[HSE06] m-zirconium dioxide, Al_Zr–Sc_Zr pair, charge -1, spin 1/2, about C1 symmetry, nucleus: Zr with 7 O at 2.06 to 2.31 Å, 4.01 Å from the atom with the most spin (remark: this charge is never the stable one; the isotropic part lacks core polarization): axial ⁹¹Zr hyperfine coupling b (A∥ = a + 2b) = -0.17 MHz